Computed values

LuSb2O4I (#123) by DFT (r2SCAN) => electron density of states mass 0.23 m_e, effective density of conduction states at 300 K 2.7e+18 per cm³, distance to the next conduction band 1.70 eV, hole mass 0.63 m_e, hole density of states mass 2.9 m_e, effective density of valence states at 300 K 1.2e+20 per cm³
Li3Mg2RhO6 (#12) by DFT (r2SCAN) => nearest neighbours (Rh–O) 1.94 Å, nearest neighbours (Mg–O) 2.06 Å, nearest neighbours (Li–O) 2.09 Å
Y3ScSb2 (Immm) by r2SCAN+rVV10 => interband ε2 (0.5 eV) 24, interband ε2 (0.75 eV) 18, interband ε2 (1 eV) 19, interband ε2 (1.25 eV) 14, interband ε2 (1.5 eV) 13, interband ε2 (2 eV) 8.4
Ag2AlSbS4 (#1) by DFT (r2SCAN) => shear modulus 13.6 GPa, Young's modulus 37.0 GPa, Poisson ratio 0.36, density 4.48 g/cm³, hydrostatic bulk modulus 39.7 GPa, universal anisotropy index 1.9
BaPtGeO6 (#149) by DFT (r2SCAN) => elastic constant (C11) 204 GPa, elastic constant (C12) 106 GPa, elastic constant (C13) 57.0 GPa, elastic constant (C33) 118 GPa, elastic constant (C44) 34.8 GPa, elastic constant (C15) -17.4 GPa
C10H6AgNO2 (#2) by hybrid DFT (HSE06) => computed least direct gap 3.02 eV, computed band gap with spin-orbit coupling 3.00 eV
CsLiRuCl6 (#149) by r2SCAN+rVV10 shifted to the HSE06 gap => refractive index at 589 nm (across c) 1.41, refractive index at 589 nm (along c) 1.89
LiLaMo2O8 (#82) by DFT (r2SCAN) => formation energy -2.60 eV per atom